First-principles data

IrCo4 (space group I4/m) was studied in PET-OMat-S (machine-learned potential), where its volume equals 11.7 Å³ per atom.
GaAlN2 (space group #156) was studied in DFT (r2SCAN), where its Hill shear modulus equals 122.5 GPa, its E_VRH equals 306.4 GPa, its elastic constant C11 equals 384.9 GPa, its elastic constant C12 equals 136.2 GPa and its elastic constant C13 equals 99.34 GPa.
Within GFN1-xTB (tight binding), Ge3Sn8C (space group P3m1) (+1.5% biaxial strain in the (0001) plane) (remark: doubtful: it relaxed to a cell whose proportions differ from the given one's by over 8%) is found to have an E_strain of 3.707 meV per atom and a direction-averaged in-plane stress σip (positive for tension) of 1.375 GPa.
SnCa2O4 (space group #139) was studied in TASK, where its hole conductivity effective mass (directional harmonic mean) equals 1.303 m₀.
InPd3AuNi (space group #187) was studied in PBEsol+SOC, where its calculated bandgap energy equals 0.00 eV.
Cu2STe (space group #122) was studied in MACE-MPA-0 (machine-learned potential), where its bulk elastic modulus equals 59 GPa.
Within SevenNet-0 (machine-learned potential), RuOsK2F12 (space group #5) is found to have a ΔEf of -2.09 eV atom⁻¹.
Within HSE06+D3, LiH3N3C3Se3Cl (space group #160) (under 2 GPa) (remark: doubtful: two programs disagree under rev-vdW-DF2) is found to have a min. H–1NN distance of 1.019 Å and a longest H–neighbour distance in the first coordination sphere of 1.019 Å.
MnAg2GeO5 (space group #129) was studied in DFT (r2SCAN), where its largest local magnetic moment (spin contribution) equals 3.750 μB.
Ti2Cu6B (space group Fm-3m) (on the lattice of Ti2Ir6B) was studied in DFT-PBEsol, where its magnetization M equals 0.25 μ_B/atom.
Within DFT-PBEsol, Ti2BN (space group #63) (+1.5% uniaxial strain parallel to [010]) is found to have a mean density of states in a window of roughly ±0.2 eV centred on EF of 0.370 states/eV per atom, an E_strain of 2.168 meV per atom and a σ_uniaxial (tensile > 0) of 4.768 GPa.
Ga2In4Te3Se3 (space group #156) (+1.2% (0001) biaxial strain) was studied in PET-MAD-S 1.6+D3(BJ) (machine-learned potential), where its volume equals 31.0 Å³ per atom.